* WGeSi (I4mm): r2SCAN meta-GGA volume 14.2 Å³/atom
* tetragonal Ge1 Pd1 Ti1 (P4/nmm, #129): SCAN density of states N(E) averaged over approximately E_F ± 0.2 eV 0.729 states/eV per atom
* CuAu-ordered GaAlN2: HSE06@PBE calculated min. direct gap 4.180 eV
* tetragonal Cd1 Hg4 Te5 (I-4m2, #119), biaxially strained by -1.5% in the (100) plane: PET-OMat-S+D3(BJ) (machine-learned potential) E_strain 3.276 meV per atom, half-trace of the in-plane stress tensor (compression negative) -0.983 GPa
* FePd2PtNi4 (P4mm), +2.25% uniaxial strain along [001]: r2SCAN meta-GGA volume 12.6 Å³/atom
* tetragonal Ba1 O1 Sr1 Te1 (P4/mmm, #123): DFT (PBE) electron band mass 0.32 m0
* monoclinic Al3 In1 N6 Sc2 (Cm, #8), biaxially strained by -4.5% in the (001) plane: r2SCAN meta-GGA d_max from N to its first coordination shell 2.910 Å, strain along the (001) plane normal 8.047 %
* trigonal S2 Se2 Sn1 Zr1 (P3m1, #156), +2% [1-100] uniaxial strain: PBE+D3(BJ) hole effective mass m_h* harmonically averaged over directions 0.536 m0, E_strain 3.117 meV per atom, applied uniaxial stress (σ > 0 for tension) 2.138 GPa
* monoclinic Ag1 Cu4 Pt1 (Cm, #8): SCAN (remark: doubtful: it includes the strain energy of another functional's geometry) formation enthalpy -0.01 eV atom⁻¹
* tetragonal C5 Si4 Sn1 (I-4m2, #119), sheared by +3.6% between the [100] and [001] axes: DFT (PBE) E_strain 8.797 meV per atom, shear stress component 6.782 GPa
* trigonal C3 Ge3 Hf1 Pb5 (P3m1, #156), at 4 GPa: DFT (PBEsol) relative volume change -5.434 %
* Cd5Se4Te (I-4m2): optB88-vdW (remark: doubtful: the gap is so narrow that the bands may be inverted) electron band mass 0.03 m0
* Hf2Sn2S7Se (Cm), +2% uniaxial strain along [001]: r2SCAN meta-GGA lattice parameter a 12.83 Å, b-axis length 7.360 Å, c 7.506 Å, volumetric mass density 5.157 g cm⁻³, avg. NN distance r_NN 2.563 Å, shortest center-to-vertex distance in the S coordination polyhedron 2.518 Å
* trigonal Ge1 Mo1 O6 Pb1 (P312, #149): rVV10 hole effective mass m_h* harmonically averaged over directions 0.640 m0
* hexagonal Li1 Sn1 Sr1 (P63/mmc, #194), biaxially strained by +0.5% in the (0001) plane: DFT-LDA volume 26.3 Å³/atom
* CuAlSSe (R3m): DFT-LDA volume 19.2 Å³/atom
* rhombohedral Ga2 In2 P1 Sb3 (R3m, #160), +3% [11-20] uniaxial strain: PBE0 (remark: doubtful: it includes the strain energy of another functional's geometry) E_strain 8.518 meV per atom
* HfGeSi2O8 (Pmmm), at 10 GPa: r2SCAN meta-GGA electron band mass 0.55 m0
* hexagonal N2 V1 Zr1 (P-6m2, #187), using the ZrTiN2 cell parameters: r2SCAN+rVV10 density of states N(E) averaged over approximately E_F ± 0.2 eV 0.636 states/eV per atom
* YGaN2 (P4/mmm): PW91 formation enthalpy -0.67 eV atom⁻¹
* orthorhombic Nb2 P3 Ta1 (Cmmm, #65): DFT (PBEsol) (remark: doubtful: the result may have an error that comes from the set-up or the analysis) average P-site bond length (6 nearest neighbors) 2.561 Å
* orthorhombic F5 K1 Ni1 Pd1 (Imma, #74): PBE+U lattice parameter a 6.151 Å, b-axis length 7.401 Å, c 10.70 Å
* tetragonal C3 Si2 (I-4m2, #119), +1.2% [001] uniaxial strain: CHGNet 0.3.0 (machine-learned potential) volume 9.5 Å³/atom
* monoclinic Hf1 O4 Si1 (P2, #3): RPBE calculated min. direct gap 4.966 eV
* PbGa2H2 (P-3m1): DFT (PBEsol) elastic constant C33 61.35 GPa, elastic constant C44 31.19 GPa, basal-plane Drude plasma energy ħω_p 3.782 eV, Drude plasma energy ħω_p along the c axis 2.034 eV, product of resistivity and electron mean free path in the ab plane 26.14 10⁻¹⁶ Ω m², Voigt-Reuss-Hill Poisson ratio ν_VRH 0.295
* orthorhombic Ba1 Ca1 O6 Ti2 (Imm2, #44), biaxially strained by +1% in the (100) plane: DFT (PBEsol) lattice parameter a 5.534 Å, b-axis length 7.880 Å, c 5.705 Å, volumetric mass density 4.927 g cm⁻³, avg. NN distance r_NN 2.018 Å, shortest center-to-vertex distance in the O coordination polyhedron 1.853 Å
* trigonal Se2 Sn3 Te1 (P-3m1, #164), +1.5% (0001) biaxial strain, out-of-plane dimension fixed: DFT (PBE) (remark: without LO-TO splitting) highest phonon wavenumber at q = 0 (without LO–TO splitting) 140 cm-1
* α-MgH2: PBE+D4 electron band mass 0.49 m0
* monoclinic Co1 Fe2 Ni1 (P2/m, #10), +2% [010] uniaxial strain: LDA (VWN) density of states N(E) averaged over approximately E_F ± 0.2 eV 1.057 states/eV per atom, mean Fermi velocity ⟨v_F⟩ 2.552 10⁵ m/s, spin polarisation of the electronic states near the Fermi level -55.42 %, maximum atom-resolved spin moment 2.462 μB
* hcp Ru (P63/mmc), +0.5% biaxial strain in the (0001) plane: r2SCAN meta-GGA density of states N(E) averaged over approximately E_F ± 0.2 eV 0.735 states/eV per atom, mean Fermi velocity ⟨v_F⟩ 7.228 10⁵ m/s
* monoclinic F2 O1 Sn2 (C2/m, #12), -1.5% [001] uniaxial strain: rev-vdW-DF2 (remark: doubtful) hole effective mass m_h* harmonically averaged over directions 1.010 m0
* monoclinic S1 Se1 Sn1 (C2/m, #12), +0.5% [010] uniaxial strain: PBE+D3(BJ) d_max from S to its first coordination shell 2.617 Å, mean lateral strain ε_lat -0.155 %